DFT results

## magnesium cluster (n = 3) on a bare alpha-phase Al₂O₃(0001) substrate, lowest-energy isomer identified, without surface reaction
r2SCAN+rVV10 results
remark: this method missed its lab check
cluster binding energy per atom vs. separated adatoms on the surface (positive = bound): 0.18 eV
adatom detachment energy (one atom, final state an isolated adatom): 0.80 eV
ΔE per atom relative to bulk metal: -0.06 eV
mean adsorption energy per atom relative to free atoms (positive = exothermic): 1.88 eV

## TiCl₄ adsorbed on GaN(101̄0) whose surface Ga and N atoms each bind a single F and a single H, respectively, molecular adsorption, coverage 1.01 nm⁻²
r2SCAN+rVV10 results
remark: not checked against measurements; at best metastable, as a reacted form is lower in r2SCAN+rVV10
binding energy to the surface (negative if bound): -1.11 eV

## Pca2₁ HfO₂ with 6.25% Mn on cation sites, compensated by vacancies on 3.12% of O sites, fully relaxed, one Hf₃₀Mn₂O₆₂ special quasirandom structure (SQS), single-domain, x_1 along the long axis and x_3 along P, with P referenced to fluorite
DFT (PBEsol) results
remark: not checked against measurements
elastic stiffness C44: 78 GPa
elastic stiffness C55: 76 GPa
elastic stiffness C66: 111 GPa

## ordered Hf₀.₅Zr₀.₅O₂ [No. 7], Cu incorporated on the Hf sublattice, polar orthorhombic phase, Hf and Zr in alternate (001) planes, charge +2, spin 3/2, about C1 symmetry, nucleus: O with 2 Hf at 2.09 to 2.14 Å, 1 O at 2.19 Å and 1 Zr at 2.19 Å, 5.66 Å from the atom with the most spin
DD-PBE0 on HSE06 geometries results
remark: a lower, rearranged state exists
isotropic ¹⁷O HFCC: -18.3 MHz
anisotropic part b of the ¹⁷O hyperfine interaction (A∥ = a_iso + 2b): -19.6 MHz
¹⁷O NQCC: -4.98 MHz
Voronoi spin population of the atom: 0.356 electrons

## atomic F on the Si-terminated C54-TiSi2(111) surface, axes a < b < c, the most weakly bound atom of an adsorbed layer of 10.3 F atoms/nm² (7 per cell), with the others left on the surface, most stable site
rev-vdW-DF2 results
remark: the clean surface is partly reconstructed; the layer reconstructs the surface, and other reconstructions may be lower
lowest of the three F normal-mode frequencies in a rigid host: 194 cm⁻¹
ν_mid(F) (middle of 3 modes, fixed host): 325 cm⁻¹
highest of the three vibrational frequencies of F (host atoms fixed): 477 cm⁻¹

## Ag on In's site in free-standing monolayer InSe
r2SCAN+rVV10 + spin-orbit coupling results
remark: such values missed their lab check
(0/-) acceptor level above the valence band: 1.33 eV
(0/-) acceptor level below the conduction band: 0.72 eV
defect level ε(0/-1) with respect to the vacuum level: -4.91 eV
(-/2-) double acceptor level above the valence band: 2.06 eV
(-/2-) double acceptor level below the conduction band: -0.01 eV
defect level ε(-1/-2) with respect to the vacuum level: -4.18 eV

## gas-phase electron-impact dissociative ionization e + OsOCl₃ → OsOCl₂⁺ + Cl + 2e
CCSD(T)//ωB97X-D3(BJ) results
remark: not checked against measurements; some of this molecule's thresholds have a large triples correction
thermochemical reaction threshold ΔE(0 K): 11.59 eV

## otherwise H-covered Si(001) with a (2×1) reconstruction, reaction Br* + H* → HBr(g) (recombinative desorption) at the two atoms of one dimer (Si-Br and Si-H), 2.36 nm² supercell
HSE06-D3(BJ)//r2SCAN+rVV10 results
remark: r2SCAN+rVV10 missed its lab check on barriers; a lower path may exist
forward reaction barrier, Ea,fwd: 2.96 eV
Ea,rev (from adsorbed products): 0.22 eV
maximum uphill energy along the full pathway through desorption, from any state to any later one: 3.15 eV

## 2H-AlN, N monovacancy complexed with H in an interstitial position, charge -1, spin 1/2, about C1 symmetry, nucleus: Al with 4 N at 1.87 to 1.89 Å, 3.08 Å from the atom with the most spin
DD-PBE0 on HSE06 geometries results
quadrupole coupling constant CQ(²⁷Al): 0.91 MHz
Voronoi spin population of the atom: 0.009 electrons

## elementary step SiCl₂OCH(CH₂N(CH₃)₂)(CH₃)* → SiCl₂* + dmap* over Si-terminated NiSi₂(111), dmap: 1-dimethylamino-2-propoxide
harmonic transition-state theory on optB88-vdW//rev-vdW-DF2 results
remark: the same calculation in rev-vdW-DF2 missed its lab check on barriers
log₁₀ of the forward rate constant kf (s⁻¹) at 200 °C: 5.5
log₁₀ of the forward rate constant kf (s⁻¹) at 300 °C: 6.7
log₁₀ of the forward rate constant kf (s⁻¹) at 400 °C: 7.6
log10 kb (s⁻¹ per site, unit coverages) at 300 °C: 8.6

## gas-phase reaction In(acac) → In + acac, acac: acetylacetonato
a collision-limit estimate on CCSD(T)//PBE0-D3(BJ) results
remark: not checked against measurements; spin-orbit coupling is treated only roughly
common logarithm of an upper bound on the high-pressure-limit rate constant in s⁻¹ at 200 °C: -23.9
common logarithm of an upper bound on the high-pressure-limit rate constant in s⁻¹ at 300 °C: -16.8
common logarithm of an upper bound on the high-pressure-limit rate constant in s⁻¹ at 400 °C: -11.8

## hafnium oxide HfO₂ [No. 29], Hf monovacancy, charge -1, spin 1/2, about C1 symmetry, nucleus: O with 4 Hf at 2.14 to 2.29 Å, 2.48 Å from the atom with the most spin
hybrid DFT (HSE06) results
remark: the state is in doubt; the electron may be partly the host's own
isotropic ¹⁷O HFCC: 0.14 MHz
anisotropic part b of the ¹⁷O hyperfine interaction (A∥ = a_iso + 2b): -4.13 MHz
¹⁷O NQCC: -1.25 MHz
ηQ: 0.61
Voronoi spin population of the atom: 0.021 electrons
p-orbital spin population in the atom's PAW sphere: 0.018 electrons

## hydroxylated ZrO₂(1̄11) in the monoclinic phase, with 4.5 bridging OH/nm², reaction O-H* + HfCl4 → O-HfCl3* + HCl, lateral cell area 1.33 nm², under 10 Pa of gas
transition-state theory on optB88-vdW//r2SCAN+rVV10 results
remark: not checked against measurements; with estimated vibrations
kB T² d ln k_des/dT for the gaseous product at 250 °C: 0.50 eV
base-10 logarithm of the product desorption rate constant in s⁻¹ at 250 °C: 10.4

## densified a-SiO₂, one CH4 molecule
PBE0-D3(BJ) on r2SCAN+rVV10 geometries results
remark: not checked against measurements; the glass is a bond-switching model
energy of solution at the energetically preferred site (w.r.t. the free gas, negative means bound, median of 5 model cells): 0.07 eV

## Hf₀.₅Zr₀.₅O₂:Al,F (P21/c monoclinic) with 12.5% cation-site Al and 6.25% anion-site F, unstressed, disorder represented by a single Hf₁₄Zr₁₄Al₄O₆₀F₄ quasirandom cell
DFT (r2SCAN) results
remark: not checked against measurements; a more distorted form of the stress-free polar phase is lower
ΔE relative to the polar Pca2_1 phase: -57.4 meV per formula unit

## β-Si₃N₄, Ta incorporated on the Si sublattice, defects of charge +1 at 1×10²⁰ cm⁻³, no scattering by free electrons or holes, mean over crystal directions
r2SCAN + T-matrix and Boltzmann transport results
remark: this method missed its lab check on dopants that give free carriers; the defect's scattering is probably a little low; this method makes the pure crystal's conductivity far too high; a defect's relative effect may be much too large
drop in κ_lat at T = 300 K: 71 %

## O3 adsorbed on bare amorphous InGaZnO4, coverage 0.86 per nm², intact
rev-vdW-DF2//r2SCAN+rVV10 results
remark: not checked against measurements; the gap nearly closes, so it's sensitive to the cell and method; one small patch, and a learned potential made the glass
binding energy to the surface (negative if bound): -0.78 eV

## gaseous AlMeI2, name: diiodo(methyl)aluminium
B2GP-PLYP-D3(BJ)//ωB97X-D3(BJ) results
remark: not checked against measurements
EA_adiab: 1.15 eV
anion VDE: 2.12 eV

## interstitial H near the interface of pseudomorphic Si0.75Ge0.25 on Si(001), 8.3 Å into the Si0.75Ge0.25 from interface 1, bonded to 2 Si at charge +1, bonded to 1 Si at charge -1
DFT (r2SCAN) results
remark: one site in one model; a metastable level in HSE06; the same calculation in HSE06 missed its lab check
+1/0 trap level above the Si₀.₇₅Ge₀.₂₅ valence band edge: 0.41 eV
0/-1 trap level above the Si₀.₇₅Ge₀.₂₅ valence band edge: 0.09 eV

## gas-phase dissociative electron attachment e⁻ + SiCpMe → SiMe⁻ + Cp
ωB97M-V//ωB97X-D3(BJ) results
remark: not checked against measurements
thermochemical reaction threshold ΔE(0 K): 2.36 eV

## molybdenum silicide Mo₃Si [No. 223], (1 1 0) face, outer planes as cut: Mo2/Mo2/Mo2/Si2 at depths of 0.0/0.9/1.7/2.6 Å
rev-vdW-DF2 results
remark: not checked against measurements
work function: 4.20 eV

## O-site F dopant in amorphous InGaZnO (In/Ga/Zn = 1/1/4), on a fourfold-coordinated O site with Zn neighbors at 1.94, 1.99, 2.01 and 2.02 Å in the defect-free host
HISS results
remark: a learned potential made the glass; not checked against measurements; one site in one model; may include the glass's own relaxation
(+/-) transition level below the conduction band: -0.58 eV

## the reaction NH3* → NH2* + H* on Ru(0001) precovered with 1.3 dmbd per nm², 1.59 nm² cell, dmbd: 2,3-dimethylbutadiene
optB88-vdW//rev-vdW-DF2 results
remark: not checked against measurements
reaction energy for separately adsorbed reactants and products: -0.24 eV

## Si dangling bond (Si₂O back-bonds) near the interface of SiO₂ with Si₀.₇₅Ge₀.₂₅(001) strained to the Si lattice, 0.7 Å into the Si0.75Ge0.25 from interface 2, total charge 0, reaction: Si-H + H′2 → Si-H′ + HH′
r2SCAN+rVV10 results
remark: one path at one site in one model; the same calculation in HSE06 missed its lab check
relative energy of the initial configuration (zero: neutral passivated defect alone + gaseous H₂): 0.63 eV
saddle-point energy measured from the neutral passivated site and a gas-phase H₂ molecule at infinite separation: 2.10 eV